First-principles data

## trigonal lead nickel chromium oxide (PbNiCr2O8) [P-3m1, no. 164]
r2SCAN+U results
μ_0M: 0.14 T

## CsGaNpBr6 [P312]
r2SCAN+U results
μ_0M: 0.088 T

## monoclinic rubidium nickel vanadium sulfide (RbNiVS3) [P21/m, no. 11]
DFT-r2SCAN results
μ_0M: 0.023 T
spin polarisation P(E_F): 74 %

## Mg2ZrFeRh4 [P4/mmm]
DFT-r2SCAN results
μ_0M: 0.41 T
spin polarisation P(E_F): 9 %

## monoclinic potassium plutonium titanium sulfide (K2Pu2TiS6) [C2/m, no. 12]
r2SCAN+rVV10 results
μ_0M: 0.40 T
spin polarisation P(E_F): 100 %

## monoclinic CeSbOSe2 [P21/m, no. 11]
DFT-r2SCAN results
μ_0M: 0.086 T
spin polarisation P(E_F): 83 %

## tetragonal Ta4Co5 intermetallic [I4/mmm, no. 139]
DFT-r2SCAN results
μ_0M: 0.40 T
spin polarisation P(E_F): 25 %

## VFeNiSi [F-43m]
DFT-r2SCAN results
μ_0M: 0.21 T
spin polarisation P(E_F): 17 %

## triclinic potassium neptunium chloride (KNp2Cl8) [P-1, no. 2]
r2SCAN+rVV10 results
μ_0M: 0.29 T
spin polarisation P(E_F): 100 %

## orthorhombic TiCo5 intermetallic [Cmmm, no. 65]
DFT-r2SCAN results
μ_0M: 1.17 T
spin polarisation P(E_F): -49 %

## triclinic Ag(AsF6)2 [P-1, no. 2]
r2SCAN+rVV10 results
μ_0M: 0.062 T

## cubic manganese cobalt silicide (Mn3Co8Si5) [Pm-3m, no. 221]
DFT-r2SCAN results
μ_0M: 1.15 T
spin polarisation P(E_F): 100 %

## orthorhombic Ni14RhZn intermetallic [Amm2, no. 38]
DFT-r2SCAN results
μ_0M: 0.68 T
spin polarisation P(E_F): -72 %

## rhombohedral thallium silver neptunium sulfide (Tl4AgNp3S8) [R-3m, no. 166]
r2SCAN+rVV10 results
μ_0M: 0.28 T

## orthorhombic Ni3Pt5 intermetallic [Cmmm, no. 65]
DFT-r2SCAN results
μ_0M: 0.49 T
spin polarisation P(E_F): -53 %

## Rb4Np3PuS8 [R-3m]
r2SCAN+rVV10 results
μ_0M: 0.23 T

## orthorhombic cesium rubidium uranium oxide (CsRb2U2O7) [Cmcm, no. 63]
r2SCAN+U results
μ_0M: 0.053 T

## cubic barium zinc platinum oxide (Ba2ZnPtO6) [Fm-3m, no. 225]
DFT-r2SCAN results
μ_0M: 0.18 T
spin polarisation P(E_F): -100 %

## monoclinic TlGdP2Se6 [P21, no. 4]
r2SCAN+rVV10 results
μ_0M: 0.31 T

## tetragonal niobium palladium phosphide (NbPd5P) [P4/mmm, no. 123]
DFT-r2SCAN results
μ_0M: 0.032 T
spin polarisation P(E_F): 21 %

## triclinic lead uranium oxide (PbU3O8) [P-1, no. 2]
r2SCAN+U results
μ_0M: 0.28 T

## rhombohedral sodium indium plutonium sulfide (Na4InPu3S8) [R-3m, no. 166]
DFT-r2SCAN results
μ_0M: 0.47 T
spin polarisation P(E_F): 93 %

## monoclinic cesium sodium copper chloride (Cs2NaCu2Cl6) [C2/m, no. 12]
r2SCAN+U+rVV10 results
μ_0M: 0.038 T
spin polarisation P(E_F): -100 %

## triclinic potassium manganese bromide (KMnBr5) [P-1, no. 2]
r2SCAN+U+rVV10 results
μ_0M: 0.22 T

## trigonal potassium sodium zinc fluoride (K3NaZn2F9) [P-3m1, no. 164]
DFT-r2SCAN results
μ_0M: 0.057 T
spin polarisation P(E_F): -100 %

## La2Mg4FeCu [Amm2]
DFT-r2SCAN results
μ_0M: 0.12 T
spin polarisation P(E_F): -29 %

## trigonal CuRhTeO6 [P-31c, no. 163]
DFT-r2SCAN results
μ_0M: 0.24 T
spin polarisation P(E_F): -100 %

## U4TiO4Se4 [C2/m]
DFT-r2SCAN results
μ_0M: 0.53 T
spin polarisation P(E_F): 100 %

## monoclinic strontium lanthanum titanium oxide (SrLaTi2O6) [Pc, no. 7]
r2SCAN+U results
μ_0M: 0.095 T

## monoclinic Ba4PtSn intermetallic [C2/c, no. 15]
DFT-r2SCAN results
μ_0M: 0.018 T
spin polarisation P(E_F): -23 %

## TiFe4Zn [F-43m]
DFT-r2SCAN results
μ_0M: 1.15 T
spin polarisation P(E_F): -69 %

## monoclinic Ba3SrCu2 intermetallic [C2/m, no. 12]
r2SCAN+rVV10 results
μ_0M: 0.012 T
spin polarisation P(E_F): 2 %